Task: estimate the DFT-PBEsol result for Mg3Hf2TiZr3Pd3 (#35) (remark: doubtful: it relaxed to a cell whose proportions differ from the given one's by over 8%).
Answer: V/N 19.0 Å3/atom

Task: estimate the PET-MAD-S 1.6 (machine-learned potential) result for MgZn5S5Se (P3m1).
Answer: frequency of the lowest Γ-point optical mode (negative values denote imaginary frequencies) 36.03 1/cm, lattice thermal conductivity at 300 K, averaged over x, y and z 13.61 W/m-K, phonon thermal conductivity perpendicular to the c-axis at 300 K 14.96 W/m-K, lattice thermal conductivity parallel to c (300 K) 10.91 W/m-K and orientation-averaged phonon thermal conductivity at 300 K for isotopically pure material 14.20 W/m-K

Task: estimate the MACE-MPA-0 (machine-learned potential) result for Hf2PdAg (P4/mmm).
Answer: enthalpy of formation -0.28 eV atom⁻¹

Q: What does DFT (LDA) give for Hg2ZnCd3Se6 (#1) (remark: doubtful: it includes the strain energy of another functional's geometry)?
A: The enthalpy of formation is -0.43 eV atom⁻¹.

Task: estimate the r2SCAN+D3(BJ) result for Hf2SnS2Se4 (#156).
Answer: enthalpy of formation -1.26 eV atom⁻¹

Task: estimate the DFT-PBEsol result for ZrCuGe (P63/mmc).
Answer: frequency of the lowest Γ-point optical mode (negative values denote imaginary frequencies) 74.02 1/cm

Task: estimate the PET-MAD-S 1.6+D3(BJ) (machine-learned potential) result for Ba2ZnH6 (P-3m1) (+2.4% biaxial strain in the (0001) plane).
Answer: E_strained − E_unstrained 5.299 meV per atom and mean in-plane stress σ_∥ (positive = tensile) 2.590 GPa

Q: What does DFT-PBEsol give for ordered Cs0.4Li0.6At (#12) ((100) biaxial strain, ε_∥ = +3.6%, ε_⊥ = 0)?
A: The frequency of the lowest Γ-point optical mode (negative values denote imaginary frequencies) is 18.92 1/cm.